{"formula": "rhombohedral antimony", "sg": "R-3m", "case": "+2% biaxial strain in the (0001) plane", "xc": "SevenNet-0 (machine-learned potential)", "wavenumber of the lowest-lying optical phonon at the Brillouin zone centre (negative if imaginary) [cm^-1]": 88.08}
{"formula": "intermetallic IrSn2", "sg": "Fm-3m", "case": "at 1 GPa", "xc": "SevenNet-l3i5 (machine-learned potential)", "wavenumber of the lowest-lying optical phonon at the Brillouin zone centre (negative if imaginary) [cm^-1]": 94.95}
{"formula": "BaPbZrSnO6", "sg": "Pmmm", "xc": "MACE-MPA-0 (machine-learned potential)", "wavenumber of the lowest-lying optical phonon at the Brillouin zone centre (negative if imaginary) [cm^-1]": -110.1}
{"formula": "Ca2TiSnO6 (calcium titanium tin oxide)", "sg": "Pmm2", "xc": "MACE-MPA-0 (machine-learned potential)", "wavenumber of the lowest-lying optical phonon at the Brillouin zone centre (negative if imaginary) [cm^-1]": 55.14}
{"formula": "intermetallic CoPtCu", "sg": "P3m1", "xc": "PET-OMat-S (machine-learned potential)", "wavenumber of the lowest-lying optical phonon at the Brillouin zone centre (negative if imaginary) [cm^-1]": 88.55}
{"formula": "monoclinic nickel diphosphide", "case": "+1.6% biaxial strain in the (100) plane", "xc": "MACE-MPA-0+D3(BJ) (machine-learned potential)", "wavenumber of the lowest-lying optical phonon at the Brillouin zone centre (negative if imaginary) [cm^-1]": 164.5}
{"formula": "hexagonal lanthanum chloride", "case": "-0.8% biaxial strain in the (0001) plane", "xc": "DFT-PBE", "wavenumber of the lowest-lying optical phonon at the Brillouin zone centre (negative if imaginary) [cm^-1]": 76.21, "mean electronic dielectric constant ε∞": 3.765, "n_avg (long-wavelength limit, mean over directions)": 1.940, "linear birefringence (e-ray index minus o-ray index)": 0.089, "observed": "unstrained LaCl3 (hexagonal, P63/m): electronic permittivity 3.71 (single crystal, along c, IR reststrahlen reflection fit), refractive index 1.9"}
{"formula": "bismuth phosphate (BiPO4)", "sg": "I41/amd", "xc": "PET-OMAD-S (machine-learned potential)", "wavenumber of the lowest-lying optical phonon at the Brillouin zone centre (negative if imaginary) [cm^-1]": 81.60}